First-principles data

Cs<sub>2</sub>CdS<sub>2</sub>O<sub>6</sub> (R-3m)
functional: DFT-PBEsol
m<sub>e</sub>*: 0.57 m_e

InGaAlP<sub>3</sub> (Imm2), Ge at the P position (next to 2 Al and 2 In), 1-in-15 replacement
functional: DFT-PBEsol
ΔE<sub>sub</sub>: 1.9 eV